First-principles data

Crystal	Space group	Case	Theory	Remark	E_form [eV]	observed
Ga5P2As3	I-4m2	neutral As vacancy (site 1 of 2), 30-atom cell, from the pure elements	vdW-DF2	doubtful: it includes the strain energy of another functional's geometry	2.20	-
2H-MoSe2	P63/mmc	neutral Se vacancy, under +3.6% of biaxial strain in the (0001) plane, 24-atom cell, Mo-rich	rev-vdW-DF2	-	2.38	-
Al5Zn2	C2/m, no. 12	neutral Zn self-interstitial, 35-atom supercell, Zn-rich conditions	GGA-PBE	doubtful	1.52	-
magnesium aluminium oxide spinel	Fd-3m, no. 227	neutral vacant Al site, 28-atom supercell, elemental reference states	GGA-PBE	doubtful: it includes the strain energy of another functional's geometry	11.88	-
GeSc2Se2Te2	R3m	neutral Te vacancy (next to 3 Ge), 28-atom cell, from the pure elements	rVV10	-	1.84	-
Co	Fm-3m	neutral Co vacancy, 27-atom cell, from the pure elements	LDA	doubtful: it includes the strain energy of another functional's geometry	2.52	Co (fcc, Fm-3m): vacancy formation energy = 1.25 eV (polycrystal, 833 to 1333 K, inferred from quenched-in internal friction, attribution to single vacancies uncertain, quenching)
CoF2	P42/mnm	neutral Li interstitial, under -1.6% of biaxial strain in the (001) plane, 24-atom cell, F-rich	GGA-PBEsol	-	-1.38	-
KLaO6Ti2	Cm, no. 8	neutral vacant Ti site (site 2 of 2), 30-atom supercell, elemental reference states	SevenNet-l3i5 (machine-learned potential)	-	14.05	-
ScInAl2O6	R3	neutral In-on-Al antisite (site 2 of 2), 40-atom cell, from the pure elements	GGA-PBEsol	doubtful	4.68	-
GeSi2	C2/m, no. 12	neutral vacant Ge site (next to 3 Ge and 1 Si), 72-atom supercell, Ge-rich conditions	LAK	doubtful: it includes the strain energy of another functional's geometry	3.04	-
AsBi7Se4	P3m1, no. 156	neutral As-on-Bi antisite defect (site 2 of 7), 36-atom supercell, elemental reference states	GGA-PBE	-	0.15	-
Mg2GeSiN4	I-4	neutral Mg vacancy (site 2 of 2), 40-atom cell, from the pure elements	revTPSS	doubtful: it includes the strain energy of another functional's geometry	6.51	-
Ge4SiSn3	Cm, no. 8	neutral Sn-on-Si antisite defect, 32-atom supercell, elemental reference states	GGA-PBE	-	0.01	-
C5Si4Sn	R3m, no. 160	neutral C-on-Si antisite defect (site 2 of 4), 30-atom supercell, elemental reference states	r²SCAN	doubtful: it includes the strain energy of another functional's geometry	4.49	-
STeW	P3m1, no. 156	neutral Te self-interstitial, 36-atom supercell, elemental reference states	PBE+D3(BJ)	-	2.23	-
AlBP2	R3m, no. 160	neutral vacant Al site, 28-atom supercell, elemental reference states	PW91	doubtful: it includes the strain energy of another functional's geometry	1.99	-